{"formula": "anatase TiO2", "case": "Fe on the Ti site, most favourable atomic arrangement for each defect charge", "xc": "HSE", "remark": "not checked against measurements", "(-/0) charge transition level above the VBM [eV]": 1.13, "pressure coefficient of the (0/-1) charge transition level with respect to the valence band edge [meV/GPa]": 19, "pressure coefficient of the depth of the (0/-1) charge transition level below the conduction band edge [meV/GPa]": -20}
{"formula": "Pca2₁ HfO2 with 25% Ce on the cation sites", "case": "fully relaxed, one Hf24Ce8O64 SQS, lowest unconstrained polarization switching pathway found for 32 f.u.", "xc": "HSE06 on r²SCAN+rVV10 geometries", "calculated VBM–CBM gap (at the transition state) [eV]": 3.8}
{"formula": "gas-phase reaction MoO2(iPr-amd)2 + H2 → MoO2H(iPr-amd) + HiPr-amd", "case": "iPr-amd: N,N'-diisopropylacetamidinato", "xc": "PBE0-D3(BJ)", "remark": "not checked against measurements", "reaction enthalpy at 298 K [kJ mol⁻¹]": 61.1, "ΔS(298 K, 1 bar) for the reaction [J/(mol K)]": 113}
{"formula": "a-Ga-Zn-O (cation ratio Ga:Zn = 1:2)", "case": "Zn atom (neighbours O at 1.92, 1.99 and 2.02 Å; H at 1.64 Å; nearest metal Zn at 2.90 Å; 1.64 Å from the defect) at interstitial H (charge -1; as H on metal; nearest metals Zn at 1.6 Å, Zn at 1.7 Å, Zn at 2.9 Å, Ga at 3.0 Å and Zn at 3.2 Å)", "xc": "r²SCAN", "remark": "such values missed their lab check; a learned potential made the glass; usually not the lowest form at this charge", "C_Q(⁶⁷Zn) [MHz]": -17.1, "electric field gradient asymmetry parameter": 0.84}
{"formula": "clean, flat bcc W(100) surface", "case": "minimal surface repeat unit", "xc": "LAK + Boltzmann transport", "remark": "the same calculation in r2SCAN missed its lab check; the bare face reconstructs in a wider cell", "surface diffuseness 1 − p (0 = fully specular)": 0.666, "dρ/d(1/t) per surface in the thick-film limit [μΩ cm nm]": 15.27, "1 - p, unrelaxed (0 for a specular surface)": 0.581, "resistivity size-effect coefficient per surface, Δρ × t, thick-film limit, diffuse limit (p = 0) [μΩ cm nm]": 22.93}
{"formula": "first transition state in the aqueous cleavage of the Si-O bond of Si(OSiH3)2(NH2)-OSiH3 (a cluster model of silicon oxynitride) by HF", "case": "3 further explicit waters, etchant at 1 mol/L, associative path; at this point: Si-F forms", "xc": "ωB97M-V/SMD//B3LYP-D4", "Wiberg bond index of the Si–O bond to the leaving group": 0.76, "IAO atomic charge at the Si centre [e]": 1.91, "partial charge on the leaving oxygen from intrinsic atomic orbital analysis [e]": -1.00, "Wiberg bond index (WBI) for the incipient Si–F bond": 0.16}
{"formula": "Ga vacancy containing 2 extra H near the interface of an amorphous Al2O3 film on amorphous InGa3Zn2O8", "case": "2.2 Å into the a-InGa3Zn2O8 from interface 1", "xc": "r²SCAN", "remark": "one site in one model; one charge is only metastable; the glass itself may hold the carrier; includes a wider rearrangement of the stack; the same calculation in HSE06 missed its lab check", "+3/+2 trap level above the valence band edge of amorphous InGa3Zn2O8 [eV]": -0.01}
{"formula": "wurtzite GaN", "sg": "P63mc", "case": "P on the N site, charge +1, spin 1/2, about C1 symmetry, nucleus: Ga with 3 N at 1.90 to 1.92 Å and 1 P at 2.29 Å, 2.29 Å from the atom with the most spin", "xc": "HSE", "remark": "the isotropic part lacks core polarization", "⁶⁹Ga A-tensor eigenvalue of least magnitude [MHz]": -70.2, "gallium-69 hyperfine parameter along the principal axis of second-strongest coupling [MHz]": -158, "⁶⁹Ga principal hyperfine coupling constant (largest in magnitude) [MHz]": -159}
{"formula": "Ruddlesden-Popper Ba3Ti2O7", "case": "stress-free, space group Fmm2, the ideal Ruddlesden-Popper cell's axes a ≤ b", "xc": "LDA", "remark": "the same calculation in r2SCAN+rVV10 missed its lab check; functionals disagree on how polar it is; the cell is polar, so this may be a frozen ferroelectric's response", "frequency of the soft mode polarized along a [cm⁻¹]": 81, "soft-mode wavenumber along b [cm⁻¹]": 81, "soft-mode frequency (E ∥ c) [cm⁻¹]": 187, "soft-mode fraction of the ionic dielectric constant along a": 0.58, "b-axis soft-mode contribution normalized to the b-axis ionic dielectric constant": 0.58, "relative contribution of the soft mode to the lattice dielectric constant along c": 0.31}
{"formula": "the gas-phase dissociation RuCl3Br → RuCl3 + Br", "xc": "r²SCAN-D4//ωB97X-D3(BJ)", "remark": "not checked against measurements; a ground state's spin is unsure", "BDE at 0 K [eV]": 2.16}
{"formula": "subsurface F_i beneath Ni/Si-terminated NiSi(111)", "case": "axes b < a < c, the most weakly bound atom of an adsorbed layer of 10.4 F atoms/nm² (8 per cell), with the others left on the surface, most stable site 2.15 to 4.3 Å deep", "xc": "BEEF-vdW on rescaled rev-vdW-DF2 geometries", "remark": "the same calculation in rev-vdW-DF2 missed its lab check on pure metals; a host atom moved far off its site; reference state: metastable, as a structure with a displaced host atom lies lower", "E_rel with respect to F_ads [eV]": 2.53}
{"formula": "InGaZnO4 (amorphous, quench rate = 270 K/ps)", "case": "O atom (bonded to 1 In and 2 Ga; to 2 Ga without the defect; 2.81 Å from the defect) at an O vacancy holding one H (charge +1; as H on metal; the missing O was bonded to 1 In and 2 Ga; nearest metals Ga at 1.8 Å, Ga at 2.0 Å, In at 2.5 Å, In at 3.2 Å and Zn at 3.2 Å)", "xc": "r²SCAN", "remark": "such values missed their lab check; a learned potential made the glass; includes a lasting rearrangement of the glass", "nuclear quadrupole coupling constant C_Q of ¹⁷O [MHz]": 5.33, "electric field gradient asymmetry parameter": 0.73}
{"formula": "dissociative electron capture by gaseous Ge(O)H2 to give Ge(O)H + H⁻", "xc": "CCSD(T)//ωB97X-D3(BJ)", "remark": "not checked against measurements", "thermochemical threshold at 0 K [eV]": 2.26}
{"formula": "a free-standing (111) film of 5 cation layers cut from monoclinic (P21/c) ZrO2", "case": "1×2 cell, bare", "xc": "r²SCAN+rVV10", "remark": "not checked against measurements", "average bond length d_avg of surface O coordinated to 2 metal atoms [angstrom]": 2.01, "mean Bader charge of 2-coordinate oxygen at the surface [e]": -1.26, "average bond length d_avg of surface O coordinated to 3 metal atoms [angstrom]": 2.16, "mean Bader charge of 3-coordinate oxygen at the surface [e]": -1.34, "average bond length d_avg of surface O coordinated to 4 metal atoms [angstrom]": 2.22, "mean Bader charge of 4-coordinate oxygen at the surface [e]": -1.35}
{"formula": "clean (0001) surface of ruthenium", "case": "reaction RuO4 → RuO4* (between the inhibitors) at a full inhibitor layer of butanal (bound by butanal → C4H7O* + ½ H2; 3.8 per nm²), A = 1.57 nm² per cell", "xc": "optB88-vdW//r²SCAN+rVV10", "remark": "not checked against measurements; the adsorbed precursor is ionized, so this holds only at about one per cell; the inhibitors move aside, over an unknown barrier; the top may be a constrained point on the way into the layer", "activation barrier from the adsorbed state [eV]": 0.62}
{"formula": "WOCl4 on the bare (001) surface of TiSi2 in the C54 structure", "case": "adsorbed without dissociation, 0.64/nm²", "xc": "rev-vdW-DF2", "remark": "the thin slab distorts; the surface is metastable, as it has a lower form", "length of the shortest adsorbate-to-surface O-Ti bond [angstrom]": 1.86}